At the PET-OMat-S (machine-learned potential) level, orthorhombic Hf3SnO8 (#38) (+1.5% uniaxial strain along [001]) shows a mean atomic volume of 11.6 Å³/atom. At the DFT-PBE level, trigonal ZrTe2 (#164) shows a mean atomic volume of 32.3 Å³/atom.